When Ga4PN3 (P-43m) is calculated with HSEsol, the calculated direct band gap is 0.646 eV. When Zr4PtZn (C2/m) is calculated with DFT-PBEsol, the atomic volume is 20 Å3/atom. We ran DFT-PBEsol on a freestanding sheet of SbInSe2Te and found that its mean nearest-neighbour distance is 2.830 Å, its z_max − z_min of the atomic positions is 6.613 Å, its lattice constant a is 4.081 Å and its mean distance between the indium site and the 6 closest atoms is 2.878 Å. We ran DFT-r2SCAN on tetragonal zirconium oxysulfide (under biaxial strain of -3.6% in the (110) plane, other dimensions fixed) and found that its directionally averaged hole effective mass (harmonic mean) is 0.476 m0, its strain energy is 53.20 meV per atom and its average in-plane stress (σxx + σyy)/2 (tensile > 0) is -18.91 GPa.